First-principles data

With r2SCAN+rVV10, we obtain for HfAg5 intermetallic (P4/mmm, tetragonal) (remark: doubtful: it includes the strain energy of another functional's geometry) an energy of formation of 0.04 eV/atom. Calculations on ordered AlP0.25As0.75 (P-4m2, tetragonal) with GGA-PBEsol yield an energy of formation of -0.47 eV/atom. Calculations on LaY2Cd intermetallic (P4/mmm, tetragonal) with r2SCAN+D3(BJ)-ATM yield an energy of formation of -0.18 eV/atom. Calculations on the barium scandium silver selenide BaScAgSe3 (Cmcm, orthorhombic) with GAM yield an energy of formation of -1.05 eV/atom. With AM05, we obtain for Ba2CaAu intermetallic (P4/mmm, tetragonal) an energy of formation of -0.32 eV/atom. With BEEF-vdW, we obtain for Sc2PdAg (P4/mmm) an energy of formation of -0.54 eV/atom. Calculations on Sc2SbTe (P4/mmm, tetragonal) with WC yield an energy of formation of -1.12 eV/atom. Calculations on the calcium zinc germanide CaZnGe (P4/nmm, tetragonal) with TPSS (remark: doubtful: it includes the strain energy of another functional's geometry) yield an energy of formation of -0.53 eV/atom. Calculations on Ca2Pt3Sb (R-3m) with PBEsol+SOC (remark: doubtful: it includes the strain energy of another functional's geometry) yield an energy of formation of -0.86 eV/atom. Calculations on InGeAsS (P3m1, trigonal) with mBEEF (remark: doubtful: it includes the strain energy of another functional's geometry) yield an energy of formation of -0.32 eV/atom. Calculations on RbYSTe (R3m, rhombohedral) with HSE06 yield an energy of formation of -1.80 eV/atom. Calculations on BSiAsN4 (R3, rhombohedral) with HSE06 (remark: doubtful) yield an energy of formation of -0.46 eV/atom. Calculations on SrCu2Ga3 intermetallic (P6/mmm, hexagonal) with PET-OMat-S (machine-learned potential) yield an energy of formation of -0.27 eV/atom. Calculations on lithium aluminum disulfide (R-3m, rhombohedral) with HSE06 yield an energy of formation of -1.34 eV/atom. With MS2, we obtain for SrCu2SiTe4 (I222) (remark: doubtful: it includes the strain energy of another functional's geometry) an energy of formation of -0.40 eV/atom. With r2SCAN+D4+SOC, we obtain for Ga2In2Te5Se (Cm) (remark: doubtful: it includes the strain energy of another functional's geometry) an energy of formation of -0.42 eV/atom. Calculations on tungstia (Im-3, cubic) with r²SCAN yield an energy of formation of -2.27 eV/atom. As measured, WO3 (P21/c) has a formation enthalpy of -201.45 kcal/mol (298 K, yellow form). With r²SCAN, we obtain for Zr2TiAg intermetallic (P42/mmc, tetragonal) an energy of formation of 0.04 eV/atom. With r²SCAN, we obtain for Zr2TiGeO8 (Imm2, orthorhombic) an energy of formation of -3.12 eV/atom. Calculations on the barium silver carbide BaAgC2 (P4/mmm, tetragonal) with PBEsol+D3(BJ) yield an energy of formation of 1.54 eV/atom. With SevenNet-0 (machine-learned potential), we obtain for ordered MgS0.25Se0.75 (Pmmm, orthorhombic) an energy of formation of -1.26 eV/atom. With RPA@r2SCAN, we obtain for the lanthanum osmium silicide LaOsSi3 (I4mm, tetragonal) an energy of formation of -0.57 eV/atom. With vdW-DF-C09, we obtain for the indium gallium aluminum nitride In3GaAl2N6 (P3m1, trigonal) (remark: doubtful: it includes the strain energy of another functional's geometry) an energy of formation of -0.71 eV/atom. With SevenNet-l3i5 (machine-learned potential), we obtain for MnSc2S2Se2 (P1, triclinic) an energy of formation of -1.26 eV/atom.